Calculated properties

At the PET-OMat-S (machine-learned potential) level, rhombohedral Zr-V-Zn compound Zr2V3Zn [#166] shows a bulk modulus of 116 GPa. At the SevenNet-0 (machine-learned potential) level, MgZn2Cd3O6 [Cm] shows a bulk modulus of 107 GPa. At the PET-MAD-S 1.6 (machine-learned potential) level, cubic AsIn4N3 [#215] shows a bulk modulus of 106 GPa. According to SevenNet-l3i5 (machine-learned potential), monoclinic Co-Ni compound Co5Ni [#10] has a bulk modulus of 136 GPa. According to SevenNet-0 (machine-learned potential), tetragonal AsNa2SbZn2 [#99] has a bulk modulus of 29 GPa. According to SevenNet-0 (machine-learned potential), YScN2 [C2/m] has a bulk modulus of 184 GPa. According to PBEsol, monoclinic ordered In0.4Ga0.6As [#8] has a bulk modulus of 63 GPa. According to PET-OMat-S (machine-learned potential), rhombohedral vanadium manganese aluminum oxide (VMn2AlO6) [#146] (remark: not the ground state) has a bulk modulus of 158 GPa. At the PBE level, rhombohedral N2SiZn [#160] shows a bulk modulus of 168 GPa. According to SevenNet-l3i5 (machine-learned potential), Ba6SiGeO10 [I-42m] has a bulk modulus of 68 GPa. At the MACE-MPA-0 (machine-learned potential) level, orthorhombic HgPb3SeTe3 [#38] shows a bulk modulus of 22 GPa. At the PBEsol level, orthorhombic ordered HgSe0.25Te0.75 [#25] shows a bulk modulus of 44 GPa. At the PET-OMat-S (machine-learned potential) level, BiSb3SeTe5 [Cm] shows a bulk modulus of 10 GPa. According to PBE, rhombohedral ordered Sc0.5In0.5N [#166] has a bulk modulus of 179 GPa. According to PET-OMat-S (machine-learned potential), orthorhombic titanium iridium silicide (TiIrSi2) [#26] has a bulk modulus of 173 GPa. According to PET-OMat-S (machine-learned potential), In2Ga2AlP5 [R3m] has a bulk modulus of 68 GPa.